First-principles data

SnGeBi4Te8, sheet, +2% uniaxial strain in its plane, at right angles to a shortest lattice vector
functional: PBEsol
remark: doubtful
E_vac − E_CBM: 5.05 eV

GeInSbSe4, sheet, on the lattice of GeBiSbSe4
functional: rev-vdW-DF2
remark: doubtful
E_vac − E_CBM: 5.41 eV

Ge2SSe, sheet
functional: PBE
E_vac − E_CBM: 3.35 eV

P, sheet
functional: LDA
E_vac − E_CBM: 4.57 eV

MgBr2, 2D form
functional: LDA
E_vac − E_CBM: 2.29 eV

ZrSSe, 2D form, in-plane εxx = εyy = +1%
functional: PBEsol
remark: doubtful
E_vac − E_CBM: 5.21 eV

Mo2Re2S5Se3, 2D form
functional: PBE
remark: doubtful
E_vac − E_CBM: 4.17 eV

NiH2O2, 2D form
functional: r²SCAN
E_vac − E_CBM: 0.96 eV

Cu2WS2Se2, sheet
functional: PBE
remark: doubtful
E_vac − E_CBM: 4.14 eV

AuCl, sheet, -1% biaxial strain in its plane
functional: PBE
E_vac − E_CBM: 3.61 eV

Bi2BrICl4, 2D form, in-plane εxx = εyy = +0.5%
functional: PBE
remark: doubtful
E_vac − E_CBM: 4.22 eV

Sn2Ge2SSe3, 2D form, in-plane εxx = εyy = -0.5%
functional: HSEsol
remark: doubtful
E_vac − E_CBM: 3.17 eV